Calculated properties

DFT-HSE06 run on ScRu4Sn6 [I-42m], (0 0 1) facet, 4.9 Å film (remark: doubtful) finished: density of states within about 0.2 eV of the Fermi level = 0.631 states/eV per atom
DFT-PBEsol run on Pd3CuZn [Cmcm], (1 1 0) facet, 7.9 Å film (remark: doubtful) finished: density of states within about 0.2 eV of the Fermi level = 0.600 states/eV per atom